First-principles data

When MgZnO2 (Pmc21) with Nb on 6.25% of the Zn sites (1.3×10²¹ cm⁻³) (ordered alloy, periodic array of neutral dopants, at the undoped r2SCAN lattice, no spin-orbit coupling) is calculated with HSE06 on r2SCAN geometries (remark: not checked against measurements; unreliable, as the coarse k-mesh may polarize the carriers falsely), the VBM exchange splitting ΔEex (minority − majority) is 0.003 eV and the difference in conduction band edge energy between spin channels (minority minus majority) is 0.065 eV.
When the P63mc phase of GaN incorporating 2.7×10²¹ Zr atoms per cm³ in place of 6.25% of its Ga atoms (non-SOC calculation, ordered array of neutral impurities, host at its undoped r2SCAN lattice constants) is calculated with HSE06 on r2SCAN geometries (remark: not checked against measurements; unreliable, as the coarse k-mesh may polarize the carriers falsely; dopant states pin the Fermi level, so the carrier count is an estimate), the VBM exchange splitting ΔEex (minority − majority) is 0.012 eV and the difference in conduction band edge energy between spin channels (minority minus majority) is 0.095 eV.
When 2H-MoTe₂:Nb (P63/mmc, 12.5% Mo-site substitution, [Nb] = 1.6×10²¹ cm⁻³) (bulk layered compound, periodic impurities in the neutral charge state, lattice vectors from r2SCAN+rVV10 before doping, SOC off) is calculated with TASK on r2SCAN+rVV10 geometries (remark: not checked against measurements), the VBM exchange splitting ΔEex (minority − majority) is 0.067 eV.
When InAs (F-43m) at 6.25% Pb occupancy of the In site (1.1×10²¹ Pb atoms per cm³) (periodic doping, neutral charge state, lattice vectors held at pristine r2SCAN+rVV10 values, SOC off) is calculated with HSE06 on r2SCAN geometries (remark: not checked against measurements; unreliable, as the coarse k-mesh may polarize the carriers falsely; its carriers are neither clearly free nor bound), the VBM exchange splitting ΔEex (minority − majority) is 0.027 eV and the difference in conduction band edge energy between spin channels (minority minus majority) is 0.099 eV.